Q: What does transition-state theory on rev-vdW-DF2//r2SCAN+rVV10 give for (cyclopentadienyl)trimethoxohafnium adsorbed on a full inhibitor layer of bis(dimethylamino)dimethylsilane (bound by SiMe2(NMe2)2 + H* → SiC4H12N* + C2H7N; 2.1 per nm²), less one molecule per cell, on amorphous SiO2 with 4.1 OH per nm² (1.45 nm² cell) (remark: not checked against measurements; one patch of a glass that a learned potential made; the reference layer relaxed to a lower form; the slab has a lower form; with estimated vibrations)?
A: The k_B T² d ln k_des/dT for molecular desorption at 250 °C is 0.67 eV, the log10[k_des,mol (s⁻¹)] at 150 °C is 10.3, the log10[k_des,mol (s⁻¹)] at 250 °C is 11.9 and the log10[k_des,mol (s⁻¹)] at 350 °C is 12.9.